Calculated properties

N out-diffusion at the Ru(10-11) surface, 3 N* per cell, areal density 4.5 nm⁻², weakest-binding N emerging from its minimum-energy site ≤ 2.15 Å deep to its minimum-energy surface site, other N* staying adsorbed
functional: rev-vdW-DF2 + harmonic transition-state theory
remark: not checked against measurements; almost no barrier, so only a formal rate
base-10 logarithm of the rate constant in s⁻¹ at 200 °C: 12.7
base-10 logarithm of the rate constant in s⁻¹ at 300 °C: 12.8
base-10 logarithm of the rate constant in s⁻¹ at 400 °C: 12.8

near-surface diffusion of atomic O into the Rh(111) slab, 14.2 O/nm² (8/cell), weakest-bound adatom, surface → subsurface (≤ 2.15 Å deep), most stable site of each, rest on the surface
functional: BEEF-vdW + harmonic transition-state theory on rescaled rev-vdW-DF2 geometries and vibrations
remark: not checked against measurements; the saddle leads to a state with a displaced host atom
base-10 logarithm of the rate constant in s⁻¹ at 200 °C: -11.4
base-10 logarithm of the rate constant in s⁻¹ at 300 °C: -7.0
base-10 logarithm of the rate constant in s⁻¹ at 400 °C: -4.0